amorphous TiO2 surface with an OH density of 4.1 nm⁻², reaction MoCl5 → MoCl4* + Cl* at a full inhibitor layer of (dimethylamino)trimethylsilane (bound by SiMe3(NMe2) + H* → SiC3H9* + C2H7N; 3.4 per nm²), less one molecule per cell,, 1.46 nm² cell, gas at 10 Pa | transition-state theory on optB88-vdW//r2SCAN+rVV10 (remark: not checked against measurements; from a constrained structure, not a true saddle; one patch of a glass that a learned potential made; with estimated vibrations) | lg(k/s⁻¹) for the reaction starting from the adsorbed state, 400 °C 11.2
interstitial H near the interface of amorphous ZrO2 on amorphous SiO2, 4.6 Å into the amorphous ZrO2 from interface 1, bonded to 1 O at charge +1, bonded to 3 Zr at charge -1 | HSE06 (remark: one site in one model; a metastable level; the H stays a proton, with its electrons on the stack's own atoms; its depth differs with its charge; this method missed its lab check; includes rebonding) | energy of the vertical -1 → 0 charge transition level measured from the valence band edge of amorphous ZrO2 0.16 eV | Franck-Condon shift in the final state of the -1 → 0 charge transition 2.45 eV | configuration-coordinate difference ΔQ between the 0 and -1 charge states 8.0 amu^½ Å
gas-phase ion-pair formation e⁻ + Et2S2 → CH3CH2S⁺ (rearranged) + CH3CH2S⁻ + e⁻, parent molecule: diethyl disulfide | CCSD(T)//ωB97X-D3(BJ) (remark: not checked against measurements) | thermodynamic threshold (T = 0 K) 8.07 eV
GaP (gallium monophosphide) (F-43m, cubic), H interstitial at the (111) intrinsic stacking fault, charge +1, relative to its lowest site in the bulk on the polar fault's lower-energy side | PBEsol on rescaled r2SCAN geometries (VASP) (remark: not checked against measurements; uncertain by about 0.005 eV from the potential step across the fault) | relative energy of the site coordinated by 1 P, 1.7 Å from the fault centre towards the cation-terminated face -0.056 eV
Cu + Rb system (two neutral atoms in free space), lowest electronic state found, classical scattering by the repulsive part of the potential, by centre-of-mass energy | scalar-relativistic LDA (remark: not checked against measurements) | momentum-transport cross section for collisions at 100 eV 3.79 Å² | momentum-transport cross section for collisions at 300 eV 2.38 Å² | momentum-transport cross section for collisions at 1000 eV 1.36 Å² | momentum-transport cross section for collisions at 3000 eV 0.704 Å²
CO adsorbed on bare Ti(0001), coverage 0.84 per nm², intact | r2SCAN+rVV10 (remark: the slab's magnetism is unchecked; the slab's magnetism is probably much exaggerated) | closest bonding distance of adsorbate O to surface Ti 2.07 angstrom | closest bonding distance of adsorbate C to surface Ti 1.95 angstrom | largest adsorption-induced change in C-O bond length 0.248 angstrom
vacant N site near the interface of Si3N4 on both polar faces of Al0.25Ga0.75N, 5.3 Å into the amorphous Si3N4 from interface 2, the N face, (000-1), of Al0.25Ga0.75N against Si3N4, at a site bonded to 3 Si | HSE06 (remark: one site in one model) | net magnetic moment (spin only) in charge state +1 0.00 μ_B | shortest Si···Si separation across the vacancy, charge state +1 2.44 angstrom
amorphous InGaO_x (In/Ga = 1/1), O atom (bonded to 2 In and 2 Ga; 3.77 Å from the defect) at interstitial H (charge +1; as a hydroxyl; nearest metals Ga at 2.4 Å, In at 2.7 Å, Ga at 2.8 Å, In at 2.9 Å and In at 3.1 Å) | r²SCAN (remark: such values missed their lab check; a learned potential made the glass; includes a lasting rearrangement of the glass) | ¹⁷O quadrupole coupling constant (C_Q) 3.00 MHz | asymmetry parameter η of the electric field gradient tensor 0.43
monoclinic HfO2 (P21/c), S on O's site next to interstitial H, charge +3, at a 3-fold site of O, C1 symmetry, local vibrational mode: the 2nd highest of 2, a bend or wag of H across its bond to O | PBEsol at r2SCAN's lattice | harmonic frequency 897 cm⁻¹
Li-for-Ta substitution in amorphous Ta36Si14N50, mean over sites | RPBE on r2SCAN geometries (remark: not checked against measurements; a learned potential made the glass; only 1 site gave a value) | substitutional formation energy referenced to bulk Li and bulk Ta -0.48 eV
antipolar orthorhombic (Pbca) HfO2 with Sc on 3.12% of the cation sites and F on 1.56% of the anion sites, stress-free, one quasi-random Hf31ScO63F cell | r2SCAN+rVV10 | effective CN of F 2.9 | d_mean(F), bond length 2.207 angstrom
H3PO4-promoted Si–N hydrolysis of the silicon nitride model cluster Si(NH2)2F-NH2 in water, 3 further explicit waters, etchant at 1 mol/L, associative path | ωB97M-V/C-PCM//B3LYP-D4 (remark: this method missed its lab check; ωB97M-V's Si-N barriers are far below those from measured etch rates) | Gibbs free energy barrier at 25 °C (largest rise from the reactants or any preceding minimum, including off-path minima) 106.2 kJ mol⁻¹ | log10 of the Eyring rate constant per bond (s⁻¹) at 25 °C and 1 M etchant -5.8
InGaZnO4 (amorphous, quench rate = 3 K/ps), In atom (bonded to 6 O; 3.87 Å from the defect) at an O vacancy (charge +2; the missing O was bonded to 1 In, 1 Ga and 2 Zn; nearest metals Zn at 2.1 Å, Zn at 2.3 Å, In at 2.5 Å, Zn at 3.0 Å and Ga at 3.1 Å) | r²SCAN (remark: such values missed their lab check, which had only other elements; a learned potential made the glass; includes a lasting rearrangement of the glass) | C_Q(¹¹⁵In) 213 MHz | asymmetry parameter η of the electric field gradient tensor 0.18
bcc W(001)/O (8.3 atoms/nm²)/bcc W(001) interface, listed from the bottom up, close-packed rows parallel | PBEsol + Landauer transport (remark: the same calculation in r2SCAN missed its lab check on sharp joins of pure metals; an idealized interface; a lower structure may exist) | area-specific resistance 1.25 fΩ m² | ⟨R⟩, average electron reflection probability 54.5 % | area-normalized Landauer conductance 0.4362 ×10¹⁵ S/m²
LaRhAs (I4_1md, tetragonal), r2SCAN structure | r2SCAN + SOC + Boltzmann transport with a constant mean free path (remark: the same calculation in r2SCAN missed its lab check) | n_H(295 K) from the magnitude of the mean Hall coefficient 2.05 ×10²² cm⁻³ | Hall mobility per nanometre of carrier mean free path (T = 295 K) 1.39 cm² V⁻¹ s⁻¹
gas-phase addition reaction of VOCl3 with BH3 giving VH(BH2O)Cl3 | ωB97X-D3(BJ) | r_B–H (broken bond, product geometry) 3.84 angstrom | residual B···H Mayer bond order in the product after cleavage of that bond 0.00 | distance between the newly bonded V and H atoms in the product 1.54 angstrom | Mayer bond order between the newly bonded V and H atoms in the product 0.87 | distance between the newly bonded B and O atoms in the product 1.36 angstrom | Mayer bond order between the newly bonded B and O atoms in the product 1.10
monoclinic gallium sesquioxide, K_{i} diffusion, path: the lowest for long-range travel along one line, charge +1 | HSE06 (remark: not checked against measurements) | migration energy 0.39 eV
the gas-phase ion-pair formation e⁻ + Ti(OtBu) → Ti⁺ + OtBu⁻ + e⁻ | r2SCAN-D4//ωB97X-D3(BJ) (remark: not checked against measurements; a ground state's spin is unsure) | thermodynamic threshold (T = 0 K) 8.79 eV
F/Si(100)-(2×1) with F-Si-Si-F dimers, etch step F2(g) → F (on a further Si) + F (on the site's neighbour Si and a further Si), with the surface's Si-Si parted (the first reaction of F2 near the C-Si back bond of (*Si)2CF2; once the site has reacted with 1 F2; C in place of the reacting Si atom), 1.18 nm² cell | HSE06-D3(BJ)//r2SCAN+rVV10 (remark: its k-points omit Γ, so the gap may be too wide) | computed E_g of the thin slab before reaction, surface states included 1.92 eV | position of the slab's highest filled level prior to reaction, with the vacuum level set to zero -7.17 eV | lowest unoccupied level of the slab relative to the vacuum level before reaction -5.25 eV | computed thin-slab energy gap with the products still on the surface, taking surface states into account 1.73 eV
O vacancy near the SiO2/strained-Si0.5Ge0.5(001) interface, strain set by Si, 5.6 Å into the amorphous SiO2 from interface 2, at a site bonded to 2 Si | HSE06 (remark: one site in one model; shallow levels aren't counted) | charge state with the lowest formation energy at every Fermi level in the Si0.5Ge0.5 gap 0.00 e
gaseous SnF4(OH2) | PBE0-D3(BJ) | dipole moment of the molecule, μ 4.98 D | energy of the highest occupied molecular orbital -11.28 eV | computed frontier orbital energy gap 8.66 eV | zero-point correction 88.3 kJ mol⁻¹ | entropy at 298 K and standard pressure 389 J/(mol K) | strongest IR band position (harmonic) 530 cm⁻¹
methylated amorphous SiO2 with 2.8 × 10¹⁴ Si-CH3/cm² and 1.4 × 10¹⁴ OH/cm² (SiOCH model), (tert-butyl)phosphine adsorbed, 1.45 nm² cell, gas at 10 Pa | transition-state theory on HSE06-D3(BJ)//r2SCAN+rVV10 (remark: not checked against measurements; one patch of a glass that a learned potential made; the slab may have a lower form) | log10 θ_eq of the intact molecule at 250 °C, neglecting reactions -6.0
gas-phase ligand exchange Ti(N(CH3)2)4 + BH3 → TiH(N(CH3)2)3 + BH2N(CH3)2 | PBE0-D3(BJ)//ωB97X-D3(BJ) (remark: not checked against measurements) | heat of reaction ΔH at 298 K -73.2 kJ mol⁻¹
gaseous La(OH), name: hydroxolanthanum | B2GP-PLYP-D3(BJ)//ωB97X-D3(BJ) | triplet energy relative to the singlet (without ZPE) 0.30 eV
CN overlayer on Ir(111), 1.03 nm² cell | rev-vdW-DF2 | work function Φ at 5.8 nm⁻² 7.05 eV | mean Bader charge per adsorbate at 5.8 per nm² -0.43 e | work function Φ at 6.8 nm⁻² 7.60 eV | mean Bader charge per adsorbate at 6.8 per nm² -0.40 e | work function Φ at 7.8 nm⁻² 8.06 eV | mean Bader charge per adsorbate at 7.8 per nm² -0.37 e
the gas-phase dissociative electron attachment e⁻ + GaF2Br → GaFBr⁻ + F | PBE0-D3(BJ)//ωB97X-D3(BJ) (remark: not checked against measurements) | thermodynamic threshold (T = 0 K) 2.00 eV
a-In-Ga-Zn-O (In:Ga:Zn = 10:1:1) containing an H_i defect, charge -1, with H bonded to Zn at 1.64 Å, In at 1.91 Å, and 2.52 Å from the nearest O | r²SCAN (remark: a learned potential made the glass; this method's wavenumbers just missed their lab check) | wavenumber of the stiffest harmonic H mode 1698 cm⁻¹ | Bader atomic charge of H -0.44 e
NiCl2(10-14), reaction Ni* + 2 Cl* + en(g) → Ni vacancy + NiCl2(en)(g) (en = ethylenediamine) at a top Ni atom (originally bonded to 5 Cl), 1.44 nm² cell | rev-vdW-DF2//r2SCAN+rVV10 (remark: not checked against measurements) | overall ΔE per removed atom 0.85 eV
SiCl4 on non-crystalline Al2O3 with 7.2 F per nm², coverage 0.90 per nm², intact | r2SCAN+rVV10 (remark: not checked against measurements; one small patch, and a learned potential made the glass; the surface is metastable, as it has a lower form) | E_ad (negative values indicate attraction to the surface) -0.61 eV
gaseous GeMeBr3, name: tribromo(methyl)germane | binary-encounter-Bethe (BEB) theory on Hartree-Fock orbitals with an ωB97M-V threshold (remark: not checked against measurements) | 100 eV total electron ionisation (EI) cross-section 16.1 Å² | 200 eV total electron ionisation (EI) cross-section 12.1 Å² | 500 eV total electron ionisation (EI) cross-section 6.82 Å² | 1000 eV total electron ionisation (EI) cross-section 4.06 Å²
clean RuAl(110), surface Ru atom (bonded to 6 Al and 4 Ru, and to S of the adsorbate; 0.1 Å above the adsorbate-free surface's top heavy atom; one of 2 alike) beside intact adsorbed H2S, coverage 1.00 per nm² | r2SCAN ΔSCF on r2SCAN+rVV10 geometries (remark: its lab check passed, but had no case like this; its calibration, in a metal, may not carry over; at best metastable, as a reacted form is lower) | Ru 3d5/2 core-level binding energy relative to E_F (calibrated against one experimental peak) 278.84 eV
dissociation step *CH3N(C)CH → *CH3NC + *CH on the (111) facet of Ni | RPBE//rev-vdW-DF2 (remark: not checked against measurements) | reaction energy with each species adsorbed separately -1.06 eV